{"formula": "Ta₂Tl", "sg": "I4/mmm", "xc": "MS1", "atomic volume [A^3/atom]": 19.1}
{"formula": "Mg₃Cd₂HgSe₆", "sg": "P3m1", "xc": "DFT (PBEsol)", "lowest zone-center optical phonon frequency (negative if imaginary) [1/cm]": 18.23}
{"formula": "Ba₃GeSn₂O₉", "sg": "P3̄m1", "xc": "hybrid DFT (HSE06)", "computed band-gap energy [eV]": 2.11}
{"formula": "BaSrBi10", "sg": "C2/m", "case": "+6.75% shear strain between [010] and [100]", "xc": "DFT (PBEsol)", "remark": "without LO-TO splitting", "highest phonon wavenumber at q = 0 (without LO–TO splitting) [1/cm]": 121}
{"formula": "SrSnO₃", "sg": "Imma", "case": "+4.5% shear deformation between [001] and [100]", "xc": "MS-B86bl", "energy relative to the unstrained structure [meV/atom]": 4.893, "shear stress [GPa]": 2.628}
{"formula": "HfNi₂Si₂", "sg": "I4/mmm", "case": "20 GPa", "xc": "DFT (PBEsol)", "atomic volume [A^3/atom]": 12.1}
{"formula": "Hf2In2N", "sg": "R-3m", "case": "at 4 GPa", "xc": "PET-OMAD-S (machine-learned potential)", "remark": "without LO-TO splitting", "highest phonon wavenumber at q = 0 (without LO–TO splitting) [1/cm]": 532}
{"formula": "Ta₂Se", "sg": "P4/nmm", "xc": "rVV10", "remark": "without LO-TO splitting", "highest phonon wavenumber at q = 0 (without LO–TO splitting) [1/cm]": 203}